First-principles data

With HSE06 ΔSCF on r2SCAN+rVV10 geometries, we obtain for a C atom (in a molecule with no bond to the surface; bonded to 2 C and Si) of intact adsorbed SiPh(OMe)3 on α-cristobalite SiO2(101) with 2.4 OSiMe3 and 2.4 OH per nm² (coverage 0.61 per nm²) (remark: its lab check passed, but had no case like this; one of several forms of this termination) an EB(C 1s) (adsorbate-free surface E_vac = 0, calibrated to one experimental line) of 289.46 eV.
Calculations on a C atom (bonded to 2 H, C and Al; C-C 1.54 Å, C-Al 1.96 Å) of intact adsorbed AlEt3 on amorphous HfO2 surface at a coverage of 6.7 F atoms per nm² (adsorbate coverage of 0.84 per nm²) with HSE06 ΔSCF on r2SCAN+rVV10 geometries (remark: its lab check passed, but had no case like this; one small patch, and a learned potential made the glass; the surface is metastable, as it has a lower form) yield an EB(C 1s) (adsorbate-free surface E_vac = 0, calibrated to one experimental line) of 288.51 eV.